Simulation summary

Compound, Space group, Case, Functional, Remark, Result
KrH2, P42/mnm, -, G0W0+BSE, -, binding energy of the lowest direct exciton 3.205 eV; energy of the lowest bright exciton 10.15 eV; refractive index at 589 nm with excitons 1.301
SnSi5, Imm2, -3% uniaxial strain along [001], HSE, -, theoretical smallest direct gap 1.080 eV
cubic RhSbSe, P213, under 10 GPa pressure, GGA-PBEsol, without LO-TO splitting, highest zone-center phonon 277 cm⁻¹
tetragonal Al4IrYSi2, P4/mmm, -, PET-OMAD-S (machine-learned potential), -, elastic constant C44 50.60 GPa; Poisson's ratio (Hill average) 0.307; longitudinal speed of sound in a polycrystal 5.622 km/s; transverse speed of sound in a polycrystal 2.967 km/s; elastic Debye temperature 380.6 K
tetragonal InCdRh2, P4/mmm, -, HSE03, -, volume 16.3 Å³ per atom
orthorhombic MnSr2O3, Immm, -0.5% axial strain in the [010] direction, SevenNet-0 (machine-learned potential), without LO-TO splitting, highest zone-center phonon 449 cm⁻¹
tetragonal Fe3MoSi2, P4/mmm, "under uniaxial strain of +1.6% in the [001] direction, other dimensions fixed", GGA-PBEsol, without LO-TO splitting, highest zone-center phonon 420 cm⁻¹
Cd4Se3Te, P3m1, -, GGA-PBEsol, -, lowest optical phonon at the zone centre (negative if imaginary) 24.02 cm⁻¹; mean lattice thermal conductivity at 300 K 4.294 W/(m K); lattice thermal conductivity across the c axis at 300 K 4.391 W/(m K); lattice thermal conductivity along the c axis at 300 K 4.100 W/(m K); mean lattice thermal conductivity at 300 K with a single isotope of each element 4.363 W/(m K)
orthorhombic SrBa2S3, Immm, -, GGA-PBEsol, -, bulk modulus 48 GPa
GaBNP, Pmc21, -2.4% uniaxial strain along [100], PBEsol+D3, -, theoretical band gap 0.24 eV
rhombohedral PbLa2SrO6, R-3, -, GGA-PBEsol, -, volume 16.5 Å³ per atom
rhombohedral In4BP5, R3m, -, r²SCAN, -, volume 23.0 Å³ per atom